DFT results

When the transition state of the gas-phase oxidative addition IrCp + CH3OH → IrH(CH3O)Cp (triplet pathway) is calculated with ωB97X-D3(BJ), the interatomic distance R(O-H) of the cleaving bond is 1.32 angstrom, the order of the breaking oxygen-hydrogen bond from Mayer analysis is 0.38, the bond-forming Ir···O distance is 2.05 angstrom, the Mayer bond order between the bond-forming Ir and O atoms is 0.55, the bond-forming Ir···H distance is 1.69 angstrom and the Mayer bond order between the bond-forming Ir and H atoms is 0.60. When the transition state of the gas-phase oxidative addition Rh(EtCp) + CH3OH → RhH(CH3O)(EtCp) (reaction path with spin multiplicity 1) is calculated with ωB97X-D3(BJ), the interatomic distance R(O-H) of the cleaving bond is 1.29 angstrom, the order of the breaking oxygen-hydrogen bond from Mayer analysis is 0.41, the bond-forming Rh···O distance is 2.10 angstrom, the Mayer bond order between the bond-forming Rh and O atoms is 0.38, the bond-forming Rh···H distance is 1.63 angstrom and the Mayer bond order between the bond-forming Rh and H atoms is 0.55. We ran ωB97X-D3(BJ) on the transition state for gas-phase oxidative addition of CH₃OH to CoCl₂ to give CoH(CH₃O)Cl₂ (doublet reaction channel) and found that its interatomic distance R(O-H) of the cleaving bond is 1.62 angstrom, its order of the breaking oxygen-hydrogen bond from Mayer analysis is 0.23, its bond-forming Co···O distance is 1.74 angstrom, its Mayer bond order between the bond-forming Co and O atoms is 0.86, its bond-forming Co···H distance is 1.44 angstrom and its Mayer bond order between the bond-forming Co and H atoms is 0.68. When the transition state of the gas-phase oxidative addition Mo(EtCp)2 + H2O → MoH(EtCp)2(OH) (triplet pathway) is calculated with ωB97X-D3(BJ), the interatomic distance R(O-H) of the cleaving bond is 1.63 angstrom, the order of the breaking oxygen-hydrogen bond from Mayer analysis is 0.17, the bond-forming Mo···O distance is 2.53 angstrom, the Mayer bond order between the bond-forming Mo and O atoms is 0.44, the bond-forming Mo···H distance is 1.69 angstrom and the Mayer bond order between the bond-forming Mo and H atoms is 0.70.